Simulation summary

Ag3BeTe4 (space group I-42m), elements: metals | r2SCAN | energy of the cheapest swap of two unlike atoms: 0.22 eV